Calculated properties

R-3m RbDyS2(10-14) on Pm-3m BaSnO3(110) by r²SCAN+rVV10 with HSE06 band edges (remark: 4f levels left out) => valence band offset Ev(film) − Ev(substrate) 2.29 eV, conduction band offset Ec(film) − Ec(substrate) 2.85 eV
film of GeS(100) on Tl₂PtCl₆(100) by r²SCAN+rVV10 with HSE06 band edges => valence band offset Ev(film) − Ev(substrate) 1.57 eV, conduction band offset Ec(film) − Ec(substrate) 0.696 eV
film of AlInP₂(112) [zincblende (110)] on SnO₂(100) by r²SCAN+rVV10 with HSE06 band edges => valence band offset Ev(film) − Ev(substrate) 2.88 eV, conduction band offset Ec(film) − Ec(substrate) 2.21 eV
film of TiO₂(110) (P4₂/mnm) on Ag₂GeS₃(010) by r²SCAN+rVV10 with HSE06 band edges => valence band offset Ev(film) − Ev(substrate) -2.18 eV, conduction band offset Ec(film) − Ec(substrate) -0.425 eV
P-3m1 MgI2(0001) on F-43m GaAs(111)B by r²SCAN+rVV10 with HSE06 band edges => valence band offset Ev(film) − Ev(substrate) -2.58 eV, conduction band offset Ec(film) − Ec(substrate) 0.256 eV
F-43m GaN(110) on Fm-3m RbCl(100) by r²SCAN+rVV10 with HSE06 band edges => valence band offset Ev(film) − Ev(substrate) 2.27 eV, conduction band offset Ec(film) − Ec(substrate) -1.02 eV
film of NaO(101̄0) on InNbO₄(110), fit 2 by r²SCAN+rVV10 with HSE06 band edges => valence band offset Ev(film) − Ev(substrate) 2.74 eV, conduction band offset Ec(film) − Ec(substrate) 1.85 eV
film of Si(110) on RuSb₂(110) by r²SCAN+rVV10 with HSE06 band edges => valence band offset Ev(film) − Ev(substrate) 0.0246 eV, conduction band offset Ec(film) − Ec(substrate) 0.619 eV